First-principles data

| formula | system | method | remark | result |
|---|---|---|---|---|
| gas-phase conversion of SiF4 to SiF3OCH(CH3)2 via protonolysis by CH3CH(CH3)OH with release of HF | - | transition-state theory with Eckart tunneling on PW6B95-D3(BJ)//ωB97X-D3(BJ) | the same calculation in ωB97M-V missed its lab check on rates | base-10 logarithm of the limiting high-pressure rate constant k_∞ in cm³ molecule⁻¹ s⁻¹ at 100 °C -24.2; base-10 logarithm of the limiting high-pressure rate constant k_∞ in cm³ molecule⁻¹ s⁻¹ at 200 °C -22.2; base-10 logarithm of the limiting high-pressure rate constant k_∞ in cm³ molecule⁻¹ s⁻¹ at 300 °C -20.9; base-10 logarithm of the limiting high-pressure rate constant k_∞ in cm³ molecule⁻¹ s⁻¹ at 400 °C -19.9 |
| gas-phase abstraction SiH(N(CH3)2)3 + NH2 → SiH(N(CH2)(CH3))(N(CH3)2)2 + NH3 | - | transition-state theory with Eckart tunneling on PBE0-D3(BJ)//ωB97X-D3(BJ) | - | base-10 logarithm of the limiting high-pressure rate constant k_∞ in cm³ molecule⁻¹ s⁻¹ at 100 °C -12.4; base-10 logarithm of the limiting high-pressure rate constant k_∞ in cm³ molecule⁻¹ s⁻¹ at 200 °C -12.5; base-10 logarithm of the limiting high-pressure rate constant k_∞ in cm³ molecule⁻¹ s⁻¹ at 300 °C -12.6; base-10 logarithm of the limiting high-pressure rate constant k_∞ in cm³ molecule⁻¹ s⁻¹ at 400 °C -12.6 |
| gas-phase conversion of NbCl5 to Nb(PH2)Cl4 via protonolysis by PH3 with release of HCl | - | transition-state theory with Eckart tunneling on CCSD(T)//ωB97X-D3(BJ) | the same calculation in ωB97M-V missed its lab check on rates; its basis overbinds saddles with such heavy atoms, so the barrier is probably too low | base-10 logarithm of the limiting high-pressure rate constant k_∞ in cm³ molecule⁻¹ s⁻¹ at 100 °C -25.6; base-10 logarithm of the limiting high-pressure rate constant k_∞ in cm³ molecule⁻¹ s⁻¹ at 200 °C -23.0; base-10 logarithm of the limiting high-pressure rate constant k_∞ in cm³ molecule⁻¹ s⁻¹ at 300 °C -21.3; base-10 logarithm of the limiting high-pressure rate constant k_∞ in cm³ molecule⁻¹ s⁻¹ at 400 °C -20.0 |
| gas-phase oxidative addition Ir(hfac)(CO)2 + N2H4 → Ir(hfac)(NH2)2(CO)2 | hfac: hexafluoroacetylacetonate | transition-state theory with Eckart tunneling on PW6B95-D3(BJ)//ωB97X-D3(BJ) | the same calculation in ωB97M-V missed its lab check on rates; spin-contaminated; may be far slower at low pressure | base-10 logarithm of the limiting high-pressure rate constant k_∞ in cm³ molecule⁻¹ s⁻¹ at 100 °C -38.8; base-10 logarithm of the limiting high-pressure rate constant k_∞ in cm³ molecule⁻¹ s⁻¹ at 200 °C -33.7; base-10 logarithm of the limiting high-pressure rate constant k_∞ in cm³ molecule⁻¹ s⁻¹ at 300 °C -30.3; base-10 logarithm of the limiting high-pressure rate constant k_∞ in cm³ molecule⁻¹ s⁻¹ at 400 °C -27.8 |
| gas-phase conversion of Ta(CH3)3Cl2 to Ta(HCOO)(CH3)2Cl2 via protonolysis by HCOOH with release of CH4 | - | transition-state theory with Eckart tunneling on r2SCAN-D4//ωB97X-D3(BJ) | the same calculation in ωB97M-V missed its lab check on rates | base-10 logarithm of the limiting high-pressure rate constant k_∞ in cm³ molecule⁻¹ s⁻¹ at 100 °C -16.0; base-10 logarithm of the limiting high-pressure rate constant k_∞ in cm³ molecule⁻¹ s⁻¹ at 200 °C -15.9; base-10 logarithm of the limiting high-pressure rate constant k_∞ in cm³ molecule⁻¹ s⁻¹ at 300 °C -15.7; base-10 logarithm of the limiting high-pressure rate constant k_∞ in cm³ molecule⁻¹ s⁻¹ at 400 °C -15.6 |
| ligand-exchange pathway from SiH2ClCH3 + AlH3 to SiH3Cl + AlH2(CH3) in the gas phase | - | transition-state theory with Eckart tunneling on PW6B95-D3(BJ)//ωB97X-D3(BJ) | not checked against measurements | base-10 logarithm of the limiting high-pressure rate constant k_∞ in cm³ molecule⁻¹ s⁻¹ at 100 °C -24.0; base-10 logarithm of the limiting high-pressure rate constant k_∞ in cm³ molecule⁻¹ s⁻¹ at 200 °C -21.9; base-10 logarithm of the limiting high-pressure rate constant k_∞ in cm³ molecule⁻¹ s⁻¹ at 300 °C -20.5; base-10 logarithm of the limiting high-pressure rate constant k_∞ in cm³ molecule⁻¹ s⁻¹ at 400 °C -19.4 |
| gas-phase reaction HfCl4 + SiH3OSiOSiH3 → Hf(SiCl(OSiH3)2)Cl3 | second reactant: a molecular model of a twofold Si, which is a silylene; surface modeled: silica | transition-state theory with Eckart tunneling on r2SCAN-D4//ωB97X-D3(BJ) | not checked against measurements; overstated, as the saddle lies below the reactants | base-10 logarithm of the limiting high-pressure rate constant k_∞ in cm³ molecule⁻¹ s⁻¹ at 300 °C -10.7 |
| gas-phase protolysis Ru(CH3)Cp(CO)2 + HCl → Ru(CH3)Cl(CO)2 + CpH | - | transition-state theory with Eckart tunneling on PBE0-D3(BJ)//ωB97X-D3(BJ) (ωB97X-V for some structures) | the same calculation in ωB97M-V missed its lab check on rates; part of the path wasn't followed, so the barrier may be higher | base-10 logarithm of the limiting high-pressure rate constant k_∞ in cm³ molecule⁻¹ s⁻¹ at 100 °C -29.2; base-10 logarithm of the limiting high-pressure rate constant k_∞ in cm³ molecule⁻¹ s⁻¹ at 200 °C -25.7; base-10 logarithm of the limiting high-pressure rate constant k_∞ in cm³ molecule⁻¹ s⁻¹ at 300 °C -23.4; base-10 logarithm of the limiting high-pressure rate constant k_∞ in cm³ molecule⁻¹ s⁻¹ at 400 °C -21.7 |
| ligand-exchange pathway from Pt(CH3)2F4 + Al(CH3)3 to Pt(CH3)3F3 + Al(CH3)2F in the gas phase | - | transition-state theory with Eckart tunneling on r2SCAN-D4//ωB97X-D3(BJ) | not checked against measurements; the pair may be trapped as a complex | base-10 logarithm of the limiting high-pressure rate constant k_∞ in cm³ molecule⁻¹ s⁻¹ at 100 °C -18.9; base-10 logarithm of the limiting high-pressure rate constant k_∞ in cm³ molecule⁻¹ s⁻¹ at 200 °C -18.3; base-10 logarithm of the limiting high-pressure rate constant k_∞ in cm³ molecule⁻¹ s⁻¹ at 300 °C -17.9; base-10 logarithm of the limiting high-pressure rate constant k_∞ in cm³ molecule⁻¹ s⁻¹ at 400 °C -17.5 |
| gas-phase conversion of W(NH2)F5 to W(NH2)2F4 via protonolysis by NH3 with release of HF | - | transition-state theory with Eckart tunneling on PW6B95-D3(BJ)//ωB97X-D3(BJ) (ωB97X-V for some structures) | the same calculation in ωB97M-V missed its lab check on rates | base-10 logarithm of the limiting high-pressure rate constant k_∞ in cm³ molecule⁻¹ s⁻¹ at 100 °C -23.2; base-10 logarithm of the limiting high-pressure rate constant k_∞ in cm³ molecule⁻¹ s⁻¹ at 200 °C -21.3; base-10 logarithm of the limiting high-pressure rate constant k_∞ in cm³ molecule⁻¹ s⁻¹ at 300 °C -20.0; base-10 logarithm of the limiting high-pressure rate constant k_∞ in cm³ molecule⁻¹ s⁻¹ at 400 °C -19.1 |
| gas-phase ligand exchange Sb(N(CH3)2)3 + Zn(C2H5)2 → Sb(N(CH3)2)2(C2H5) + Zn(N(CH3)2)(C2H5) | - | transition-state theory with Eckart tunneling on ωB97M-V//ωB97X-D3(BJ) | not checked against measurements | base-10 logarithm of the limiting high-pressure rate constant k_∞ in cm³ molecule⁻¹ s⁻¹ at 100 °C -23.8; base-10 logarithm of the limiting high-pressure rate constant k_∞ in cm³ molecule⁻¹ s⁻¹ at 200 °C -22.3; base-10 logarithm of the limiting high-pressure rate constant k_∞ in cm³ molecule⁻¹ s⁻¹ at 300 °C -21.3; base-10 logarithm of the limiting high-pressure rate constant k_∞ in cm³ molecule⁻¹ s⁻¹ at 400 °C -20.6 |
| ligand-exchange pathway from PtCl2(CO)2 + SiF4 to PtClF(CO)2 + SiClF3 in the gas phase | - | transition-state theory with Eckart tunneling on r2SCAN-D4//ωB97X-D3(BJ) | not checked against measurements | base-10 logarithm of the limiting high-pressure rate constant k_∞ in cm³ molecule⁻¹ s⁻¹ at 100 °C -32.7; base-10 logarithm of the limiting high-pressure rate constant k_∞ in cm³ molecule⁻¹ s⁻¹ at 200 °C -28.9; base-10 logarithm of the limiting high-pressure rate constant k_∞ in cm³ molecule⁻¹ s⁻¹ at 300 °C -26.4; base-10 logarithm of the limiting high-pressure rate constant k_∞ in cm³ molecule⁻¹ s⁻¹ at 400 °C -24.6 |
| abstraction RhH(PF3)4(g) + H(g) → Rh(PF3)4(g) + H2(g) | - | transition-state theory with Eckart tunneling on ωB97M-V//ωB97X-D3(BJ) | not checked against measurements | base-10 logarithm of the limiting high-pressure rate constant k_∞ in cm³ molecule⁻¹ s⁻¹ at 100 °C -11.2; base-10 logarithm of the limiting high-pressure rate constant k_∞ in cm³ molecule⁻¹ s⁻¹ at 200 °C -11.0; base-10 logarithm of the limiting high-pressure rate constant k_∞ in cm³ molecule⁻¹ s⁻¹ at 300 °C -10.9; base-10 logarithm of the limiting high-pressure rate constant k_∞ in cm³ molecule⁻¹ s⁻¹ at 400 °C -10.7 |
| gas-phase abstraction Pt(CH3)2(cod) + NH2 → Pt(cyclo[CH2CH2CHCHCH2CHCHCH])(CH3)2 + NH3 | cod: 1,5-cyclooctadiene | transition-state theory with Eckart tunneling on PW6B95-D3(BJ)//ωB97X-D3(BJ) | not checked against measurements | base-10 logarithm of the limiting high-pressure rate constant k_∞ in cm³ molecule⁻¹ s⁻¹ at 100 °C -13.8; base-10 logarithm of the limiting high-pressure rate constant k_∞ in cm³ molecule⁻¹ s⁻¹ at 200 °C -13.7; base-10 logarithm of the limiting high-pressure rate constant k_∞ in cm³ molecule⁻¹ s⁻¹ at 300 °C -13.5; base-10 logarithm of the limiting high-pressure rate constant k_∞ in cm³ molecule⁻¹ s⁻¹ at 400 °C -13.4 |
| ligand-exchange pathway from WOF4 + Al(C2H5)3 to WO(C2H5)F3 + Al(C2H5)2F in the gas phase | - | transition-state theory with Eckart tunneling on PBE0-D3(BJ)//ωB97X-D3(BJ) | not checked against measurements; overstated, as the saddle lies below the reactants | base-10 logarithm of the limiting high-pressure rate constant k_∞ in cm³ molecule⁻¹ s⁻¹ at 100 °C -11.5; base-10 logarithm of the limiting high-pressure rate constant k_∞ in cm³ molecule⁻¹ s⁻¹ at 200 °C -12.3; base-10 logarithm of the limiting high-pressure rate constant k_∞ in cm³ molecule⁻¹ s⁻¹ at 300 °C -12.8; base-10 logarithm of the limiting high-pressure rate constant k_∞ in cm³ molecule⁻¹ s⁻¹ at 400 °C -13.1 |
| the gas-phase protolysis Ti(N(CH3)2)4 + CH3CH(CH3)OH → Ti(CH3CH(CH3)O)(N(CH3)2)3 + HN(CH3)2 | - | transition-state theory with Eckart tunneling on PW6B95-D3(BJ)//ωB97X-D3(BJ) | the same calculation in ωB97M-V missed its lab check on rates; overstated, as the saddle lies below the reactants | base-10 logarithm of the limiting high-pressure rate constant k_∞ in cm³ molecule⁻¹ s⁻¹ at 100 °C -16.0; base-10 logarithm of the limiting high-pressure rate constant k_∞ in cm³ molecule⁻¹ s⁻¹ at 200 °C -16.1; base-10 logarithm of the limiting high-pressure rate constant k_∞ in cm³ molecule⁻¹ s⁻¹ at 300 °C -16.1; base-10 logarithm of the limiting high-pressure rate constant k_∞ in cm³ molecule⁻¹ s⁻¹ at 400 °C -16.1 |
| gas-phase abstraction Rh(EtCp)(cod) + CH3 → Rh(cyclo[CH2CH2CHCHCH2CHCHCH])(EtCp) + CH4 | cod: 1,5-cyclooctadiene | transition-state theory with Eckart tunneling on PBE0-D3(BJ)//ωB97X-D3(BJ) | not checked against measurements | base-10 logarithm of the limiting high-pressure rate constant k_∞ in cm³ molecule⁻¹ s⁻¹ at 100 °C -15.4; base-10 logarithm of the limiting high-pressure rate constant k_∞ in cm³ molecule⁻¹ s⁻¹ at 200 °C -15.0; base-10 logarithm of the limiting high-pressure rate constant k_∞ in cm³ molecule⁻¹ s⁻¹ at 300 °C -14.7; base-10 logarithm of the limiting high-pressure rate constant k_∞ in cm³ molecule⁻¹ s⁻¹ at 400 °C -14.5 |
| gas-phase conversion of SiCl(CH3)3 to SiBrCl(CH3)2 via protonolysis by HBr with release of CH4 | - | transition-state theory with Eckart tunneling on r2SCAN-D4//ωB97X-D3(BJ) | the same calculation in ωB97M-V missed its lab check on rates | base-10 logarithm of the limiting high-pressure rate constant k_∞ in cm³ molecule⁻¹ s⁻¹ at 100 °C -31.9; base-10 logarithm of the limiting high-pressure rate constant k_∞ in cm³ molecule⁻¹ s⁻¹ at 200 °C -28.0; base-10 logarithm of the limiting high-pressure rate constant k_∞ in cm³ molecule⁻¹ s⁻¹ at 300 °C -25.4; base-10 logarithm of the limiting high-pressure rate constant k_∞ in cm³ molecule⁻¹ s⁻¹ at 400 °C -23.6 |
| gas-phase conversion of Si(CH3)4 to Si(CH3)3(OCH3) via protonolysis by CH3OH with release of CH4 | - | transition-state theory with Eckart tunneling on r2SCAN-D4//ωB97X-D3(BJ) | the same calculation in ωB97M-V missed its lab check on rates | base-10 logarithm of the limiting high-pressure rate constant k_∞ in cm³ molecule⁻¹ s⁻¹ at 100 °C -38.5; base-10 logarithm of the limiting high-pressure rate constant k_∞ in cm³ molecule⁻¹ s⁻¹ at 200 °C -33.3; base-10 logarithm of the limiting high-pressure rate constant k_∞ in cm³ molecule⁻¹ s⁻¹ at 300 °C -29.8; base-10 logarithm of the limiting high-pressure rate constant k_∞ in cm³ molecule⁻¹ s⁻¹ at 400 °C -27.4 |
| the gas-phase abstraction Ta(N(CH3)2)5 + H → Ta(CH3NCH2)(N(CH3)2)4 + H2 | - | transition-state theory with Eckart tunneling on r2SCAN-D4//ωB97X-D3(BJ) | not checked against measurements | base-10 logarithm of the limiting high-pressure rate constant k_∞ in cm³ molecule⁻¹ s⁻¹ at 100 °C -8.7; base-10 logarithm of the limiting high-pressure rate constant k_∞ in cm³ molecule⁻¹ s⁻¹ at 200 °C -8.8; base-10 logarithm of the limiting high-pressure rate constant k_∞ in cm³ molecule⁻¹ s⁻¹ at 300 °C -9.0; base-10 logarithm of the limiting high-pressure rate constant k_∞ in cm³ molecule⁻¹ s⁻¹ at 400 °C -9.1 |
| gas-phase abstraction Rh(EtCp)(cod) + H → Rh(cyclo[CH2CH2CHCHCH2CHCHCH])(EtCp) + H2 | cod: 1,5-cyclooctadiene | transition-state theory with Eckart tunneling on PW6B95-D3(BJ)//ωB97X-D3(BJ) | not checked against measurements | base-10 logarithm of the limiting high-pressure rate constant k_∞ in cm³ molecule⁻¹ s⁻¹ at 100 °C -11.5; base-10 logarithm of the limiting high-pressure rate constant k_∞ in cm³ molecule⁻¹ s⁻¹ at 200 °C -11.3; base-10 logarithm of the limiting high-pressure rate constant k_∞ in cm³ molecule⁻¹ s⁻¹ at 300 °C -11.2; base-10 logarithm of the limiting high-pressure rate constant k_∞ in cm³ molecule⁻¹ s⁻¹ at 400 °C -11.1 |
| the gas-phase ligand exchange GeH3Cl + BH3 → GeH4 + BH2Cl | - | transition-state theory with Eckart tunneling on CCSD(T)//ωB97X-D3(BJ) | not checked against measurements; its basis overbinds saddles with such heavy atoms, so the barrier is probably too low | base-10 logarithm of the limiting high-pressure rate constant k_∞ in cm³ molecule⁻¹ s⁻¹ at 100 °C -20.2; base-10 logarithm of the limiting high-pressure rate constant k_∞ in cm³ molecule⁻¹ s⁻¹ at 200 °C -18.6; base-10 logarithm of the limiting high-pressure rate constant k_∞ in cm³ molecule⁻¹ s⁻¹ at 300 °C -17.6; base-10 logarithm of the limiting high-pressure rate constant k_∞ in cm³ molecule⁻¹ s⁻¹ at 400 °C -16.8 |
| gas-phase conversion of RuCl2(CO)3 to Ru(NH2NH)Cl(CO)3 via protonolysis by N2H4 with release of HCl | - | transition-state theory with Eckart tunneling on PBE0-D3(BJ)//ωB97X-D3(BJ) | the same calculation in ωB97M-V missed its lab check on rates; overstated, as the saddle lies below the reactants; the pair may be trapped as a complex | base-10 logarithm of the limiting high-pressure rate constant k_∞ in cm³ molecule⁻¹ s⁻¹ at 100 °C -10.6; base-10 logarithm of the limiting high-pressure rate constant k_∞ in cm³ molecule⁻¹ s⁻¹ at 200 °C -11.4; base-10 logarithm of the limiting high-pressure rate constant k_∞ in cm³ molecule⁻¹ s⁻¹ at 300 °C -12.0; base-10 logarithm of the limiting high-pressure rate constant k_∞ in cm³ molecule⁻¹ s⁻¹ at 400 °C -12.4 |
| formation of RhH(Me-amd)I(CO)2 from Rh(Me-amd)(CO)2 and HI by gas-phase oxidative addition | Me-amd: N,N'-dimethylacetamidinate | transition-state theory with Eckart tunneling on PW6B95-D3(BJ)//ωB97X-D3(BJ) | the same calculation in ωB97M-V missed its lab check on rates; may be far slower at low pressure | base-10 logarithm of the limiting high-pressure rate constant k_∞ in cm³ molecule⁻¹ s⁻¹ at 100 °C -16.1; base-10 logarithm of the limiting high-pressure rate constant k_∞ in cm³ molecule⁻¹ s⁻¹ at 200 °C -15.6; base-10 logarithm of the limiting high-pressure rate constant k_∞ in cm³ molecule⁻¹ s⁻¹ at 300 °C -15.3; base-10 logarithm of the limiting high-pressure rate constant k_∞ in cm³ molecule⁻¹ s⁻¹ at 400 °C -15.1 |